An S atom (bonded to H and C, and to Ta of the surface) of intact adsorbed BuSH on clean, distorted cubic TaN(100) surface (adsorbed at a surface density of 0.65 × 10¹⁴ per cm²) was studied in r²SCAN ΔSCF on r²SCAN+rVV10 geometries (remark: not checked against measurements; the thin slab distorts; the surface is metastable, as it has a lower form; the slab is probably too thin, so it may be 0.4 eV off), where its core-level S 2p3/2 binding-energy shift (relative to S bonded to H and C in gaseous BuSH, after adding the adsorbate-free surface's work function) equals -1.27 eV, its initial-state part of the S 2p3/2 shift (relative to S bonded to H and C in gaseous BuSH, after adding the adsorbate-free surface's work function) equals 1.72 eV and its final-state (screening) part of the S 2p3/2 shift (relative to S bonded to H and C in gaseous BuSH, after adding the adsorbate-free surface's work function) equals -2.99 eV.
An N atom (in C2H7N, which has no bond to the surface; bonded to H and 2 C; accepting an H bond from O, donating an H bond to O) of reacted Hf(NMe2)4 (split into C6H19HfN3 (with H from the slab, on Hf and O) and C2H7N (with H from the slab, with no bond to the surface)) on (1̄11) face of monoclinic-phase HfO₂ hydroxylated to 2.3 terminal and 2.3 bridging OH nm⁻² with 2.3 coadsorbed H₂O nm⁻² (adsorbed at a surface density of 0.76 × 10¹⁴ per cm²) was studied in HSE06 ΔSCF on r²SCAN+rVV10 geometries (remark: its lab check passed, but had no case like this; other products may be lower), where its BE(N 1s) relative to E_vac of the surface prior to adsorption (single-line experimental calibration) equals 404.90 eV.
Within r²SCAN+rVV10, a lone Cu adatom on the Zr-alloyed Al(111) surface, with Zr in 25% of top-layer sites (remark: this method missed its lab check on metal adatoms; the adatom is metastable, as it's lower once it enters or rearranges the surface; the added element's arrangement is assumed) is found to have an Ead, free-atom reference (negative for exothermic adsorption) of -3.044 eV.
V_Si near the Si₂N₂O/Si(001) interface (0.9 Å into the Si from interface 2, at a site bonded to 1 N + 1 O + 2 Si) was studied in HSE06 (remark: one site in one model; its rebonding leaves an atom further out short of a bond; a broken-symmetry spin state; this method missed its lab check), where its effective correlation energy U for defect charge q = +1 equals 0.24 eV.
the gas-phase dissociative ionization e⁻ + ZrCl3(hmds) → ZrCl2(hmds)⁺ (rearranged) + Cl + 2 e⁻ (hmds: bis(trimethylsilyl)amido) was studied in B2GP-PLYP-D3(BJ)//ωB97X-D3(BJ) (remark: not checked against measurements), where its thermodynamic threshold (T = 0 K) equals 10.59 eV.
Within RPBE//r²SCAN+rVV10, HCl-covered hexagonal La₂O₃(0001) (3.3 HCl per nm², starting from the bare surface) (in-plane supercell area: 1.20 nm2) (remark: a rebuilt layer, which a real surface needn't reach) is found to have a change in the vacuum level from the unmodified surface, with potentials aligned deep in the slab of 0.79 eV.
Within r²SCAN+rVV10, one CO molecule in GeS₂ with an amorphous structure (lowest-energy interstitial site of one cell, centre 3.73 Å from the nearest pristine host atom, shortest contact with the host O···S 3.42 Å) (remark: not checked against measurements; a learned potential made the glass) is found to have an insertion energy (from the gas phase, negative when bound) of -0.29 eV and a zero-point energy (ZPE) contribution to the energy of solution of 0.02 eV.
Within r²SCAN on r²SCAN+rVV10 geometries, a C atom (in C2F3O2; bonded to 3 F and C) of reacted CF3COOH (split into C2F3O2 (on Zr) and H (on O)) on clean m-ZrO₂(1̄11) (adsorbed at a surface density of 0.75 × 10¹⁴ per cm²) (remark: other products may be lower) is found to have an atoms-in-molecules (AIM) charge on C in the ground state of 1.90 e, a final-state partial charge on C from Bader analysis, including the charge of the core hole of 0.94 e and an increase in the adsorbate's Bader electron population with the core hole (an overestimate of the charge transfer) of 0.15.
Within r²SCAN+rVV10, a Wulff-shaped particle of rock salt (Fm-3m) GaN (Δμ_H2O = -1.5 eV relative to a free H2O molecule at 0 K, bulk and surface energies only) (remark: this method missed its lab check; rough under about 2 nm) is found to have an equivalent sphere diameter below which it is more stable than the wurtzite (P63mc) phase (at that phase's density) of 1.3 nm.
Within PBE0-D3(BJ) on r²SCAN+rVV10 geometries, one Kr atom in amorphous Ga2O3 (at one cell's bottleneck, in a ring of 6 Ga and 6 O atoms, centred 1.96 Å from the nearest atom of the undisturbed glass, closest contact Kr to O 2.52 Å) (remark: not checked against measurements; a learned potential made the glass; bonds of the glass change; the barrier is only a lower bound for its path; a lower path may be missing) is found to have a percolation barrier for permeation through the glass, measured from the free gas of 4.78 eV and a migration energy Em (deepest site to the peak of the lowest-barrier path across the glass) of 3.52 eV.
Within r²SCAN+rVV10, a neutral N atom on Si's site in Si(001)-(2×1)-H surface with the in-plane lattice strained +1.5% from its unstrained value (2.44 nm² simulation cell) (remark: this method missed its lab check; includes a rearrangement of the surface; the dopant has lost some of that site's bonds) is found to have a ΔE_seg (L9 → L2), <0 favourable of -0.99 eV.
scission of the Si-O bond of Si(C₂H₅)(CH₃)₂-OSiH₃ by acid hydrolysis with H₃O⁺ in aqueous medium, with Si(C₂H₅)(CH₃)₂-OSiH₃ a cluster model of a silylated oxide or low-k film (explicit solvation by 3 extra waters, 1 molar etchant, direct channel, not via an adduct) was studied in PBE0-D3(BJ)/SMD//B3LYP-D4 (remark: this method missed its lab check; probably too high, as the hydronium must stay beside the bond), where its Gibbs free energy of activation ΔG‡ at 25 °C for the greatest climb from the reactants or any previously reached minimum equals 103.7 kJ/mol and its log₁₀(k_TST/s⁻¹) per bond (25 °C, [etchant] = 1 M) equals -5.4.